Computed values

DFT (PBEsol) gives Mo2RhAg in Pmmm an isotropic aggregate VS of 3.147 km s⁻¹ and an elastic Debye temperature θD of 424.7 K.
PET-OMAD-S (machine-learned potential) predicts that O8PVY2 in I-4m2 has an isotropic aggregate VS of 3.580 km s⁻¹ and an elastic Debye temperature θD of 513.8 K.
PET-OMat-S (machine-learned potential) gives Ag4Ge2S4SeTe in Cm an isotropic aggregate VS of 1.679 km s⁻¹ and an elastic Debye temperature θD of 192.5 K.
DFT (PBEsol) predicts that Ag3Co4Ti in I4/mmm (remark: doubtful) has an isotropic aggregate VS of 2.619 km s⁻¹ and an elastic Debye temperature θD of 368.9 K.
DFT (PBEsol) gives InOSc2Ti in P4/mmm an isotropic aggregate VS of 3.437 km s⁻¹ and an elastic Debye temperature θD of 450.9 K.
SG4 gives CaMg2CdO4 in Cmmm an isotropic aggregate VS of 4.024 km s⁻¹ and an elastic Debye temperature θD of 588.0 K.
DFT (PBEsol) predicts that LaO4V in I4_1/a (started as I41/a) has an isotropic aggregate VS of 2.977 km s⁻¹ and an elastic Debye temperature θD of 421.5 K.
DFT (PBEsol) predicts that AuNi5 in P4/mmm has an isotropic aggregate VS of 2.580 km s⁻¹ and an elastic Debye temperature θD of 381.0 K.